First-principles data

Crystal	Symmetry	System	Theory	Remark	Result
BaMg₂PtAu	I4mm	-	PET-MAD-S 1.6 (machine-learned potential)	-	volume 23.9 Å³ per atom
In₅GaSe₆	P3m1	point defect Si_In (site 2 of 5), 1 in 20	DFT-LDA	doubtful: it includes the strain energy of another functional's geometry	substitution energy 1.52 eV
TlFeBr₃(010) slab	Pnma	5.7 Å film	DFT (PBEsol)	-	electron affinity 4.79 eV
ordered BaSe₁.₅S₀.₅	P1	neutral point defect Va_Se (site 3 of 3), 36-atom cell, from the pure elements	r2SCAN+SOC	doubtful: it includes the strain energy of another functional's geometry	defect formation energy 0.92 eV
Sr2IrInO6	C2/m	neutral Sr vacancy, 30-atom cell, from the pure elements	vdW-DF2	doubtful: it includes the strain energy of another functional's geometry	defect formation energy 7.01 eV
PdCu₂Al(110) slab	F4̄3m	6.3 Å film	TM	doubtful	density of states within about 0.2 eV of the Fermi level 0.450 states/eV per atom
InGa₄P₂Sb₃(112̄0) slab	R3m	8.4 Å film	DFT (PBEsol)	-	ionization potential 4.80 eV
Mg₂₆MnSe₂₇	F4̄3m	-	HSE06 hybrid DFT	-	lattice constant a 17.86 Å
YSc5AlN7	Cm	P substituting for N (site 2 of 7), 1 in 14	r2SCAN+D3(BJ)	-	theoretical widest gap near the Fermi level 0.509 eV; theoretical gap between filled and empty levels 0.509 eV
MgCd₃S₃Se(112̄0) slab	P3m1	6.2 Å film	DFT (PBEsol)	-	surface energy 0.44 J/m²
CaMgGe	P4/nmm	neutral point defect Geᵢ, 48-atom cell, from the pure elements	DFT-LDA	doubtful: it includes the strain energy of another functional's geometry	defect formation energy 0.88 eV
MoNiAu2	P4mm	Cu substituting for Au (next to 8 Au and 4 Mo), 1 in 16	HSE12s	doubtful: the cells may differ in a second way, such as a distortion that only some of them made, so their differences needn't come from the stated change	density of states within about 0.4 eV of the Fermi level 0.450 states/eV per atom